Computed values

1. K2PdS2 (space group Immm), (100) surface, 10.8 Å film: optB88-vdW (remark: doubtful: it includes the strain energy of another functional's geometry) surface energy 1.00 J/m2
2. Mg4RhAg (space group P4/mmm), Zn_Ag defect, 1 in 4: MS-PBEl (remark: doubtful) density of states within about 0.4 eV of the Fermi level 0.309 states/eV per atom
3. IrNiO4 (space group P2/c): r2SCAN (remark: doubtful) magnetic moment 0.13 μB/atom
4. Ta5Pd (space group Cmmm): LDA density of states within about 0.4 eV of the Fermi level 0.911 states/eV per atom
5. SrScPd2Al (space group I-4m2), (100) face, 8.5 Å film: r2SCAN+D3(BJ)-ATM surface energy 1.23 J/m2
6. IrCo3Ni4 (space group C2/m), neutral Co_Ir defect, 32-atom cell: LDA density of states within about 0.4 eV of the Fermi level 1.309 states/eV per atom, spin polarisation near the Fermi level -48.88 %, net spin moment of the cell 32.12 μB, largest spin moment on one atom 1.635 μB
7. PrIrGe (space group Pnma), (010) face, 4.4 Å film: PBEsol density of states within about 0.2 eV of the Fermi level 2.575 states/eV per atom, spin polarisation near the Fermi level 75.75 %
8. MgAu8Ga2 (space group C2/m), (100) face, 14.2 Å film: r2SCAN (remark: doubtful: it includes the strain energy of another functional's geometry) surface energy 0.71 J/m2